HSE06@PBE gives ordered Sn0.5Ge2Si0.5N4 (C2/m, #12) (+2.4% biaxial strain in (010), no Poisson relaxation) a theoretical min. direct gap of 1.710 eV.

B3LYP predicts that SnZnS2 (P-6m2, #187) has a theoretical min. direct gap of 1.476 eV.